Crystal; Symmetry; Case; Theory; Remark; Highest Γ-point phonon frequency [cm^-1]
Al3RhRu2; P4/mmm, No. 123; -; PBEsol; without LO-TO splitting; 372
B19 NbPt; -; ε_[001] = +1.6%, uniaxial; optB86b-vdW; without LO-TO splitting; 209
Ca4La2AlInO2; I4/mmm; -; HSE06; without LO-TO splitting; 321
SbScSnTe4; R3m, No. 160; ε_[0001] = -2%, uniaxial; rVV10; without LO-TO splitting; 209
CsHgNaO2; I4mm, No. 107; -; PBEsol; without LO-TO splitting; 632
Al6GaP7; I-4m2, No. 119; -; PET-OMat-S (machine-learned potential); without LO-TO splitting; 477
Pt3Ta; Pm-3m, No. 221; -; WC; without LO-TO splitting; 161
Al2CrZn; I-4m2, No. 119; fixed WZnAl2 cell; HSE06; without LO-TO splitting; 324
Zr5Al; Cmmm; on the lattice of Zr5In; PET-OMat-S (machine-learned potential); without LO-TO splitting; 218
Ga4HfV2; I4/mmm, No. 139; -; PBEsol; without LO-TO splitting; 307
CdS3Te3Zn5; P3m1, No. 156; -; PBEsol; without LO-TO splitting; 321
kesterite Cu2GeTe4Zn; -; -; LDA; without LO-TO splitting; 214
InLuNb2O8; Cm, No. 8; -; r2SCAN; without LO-TO splitting; 879
AuGa3Sc2; P3m1, No. 156; -; HSE06; without LO-TO splitting; 255
O8SiSn3; Cmmm, No. 65; -; r2SCAN; without LO-TO splitting; 814
Co2Ga2LaZr; P-3m1, No. 164; -; MACE-MPA-0 (machine-learned potential); without LO-TO splitting; 186